YCu2As2O4Te2 in C2/m
functional: r²SCAN
elastic stiffness constant C44: 32.5 GPa
elastic stiffness constant C55: 32.4 GPa
elastic stiffness constant C66: 22.3 GPa
elastic stiffness constant C15: -14.0 GPa
elastic stiffness constant C25: -18.9 GPa
elastic stiffness constant C35: -15.5 GPa

Y3RuO7 in Amm2
functional: r²SCAN
c-axis hole effective mass: 2.0 mₑ
effective mass of holes in the b direction: 11 mₑ
mh* along a: 36 mₑ

ZrTi4In3 in P4/mmm
functional: r²SCAN
Zr 4d contribution to N(EF) in states per eV per Zr atom: 1.14
Ti 3d contribution to N(EF) in states per eV per Ti atom: 0.89
In 5s contribution to N(EF) in states per eV per In atom: 0.019
In 5p contribution to N(EF) in states per eV per In atom: 0.18

KNa2PuCl6 in R3
functional: HSE06
calculated bandgap: 3.77 eV

K3Ba3IrO8 in R-3m
functional: r²SCAN
Ba 5d contribution to N(EF) in states per eV per Ba atom: 0.047
Ir 5d contribution to N(EF) in states per eV per Ir atom: 1.94
O 2p contribution to N(EF) in states per eV per O atom: 0.87

Eu2Si in Pnma
functional: r²SCAN
ε′(633 nm): 10
optical dielectric constant (imaginary part, 633 nm): 15

ScTiAu4Al2 in P4/mmm
functional: r²SCAN
reflectivity (450 nm): 50 %
reflectivity (550 nm): 49 %
reflectivity (633 nm): 49 %
reflectivity (650 nm): 50 %

C12H12F12 in P-1
functional: r2SCAN+rVV10 shifted to the HSE06 gap
long-wavelength refractive index: 1.50
high-frequency relative permittivity: 2.24
589 nm refractive index: 1.50
static electronic birefringence: 0.020
birefringence Δn at 589 nm: 0.020
Abbe number: 92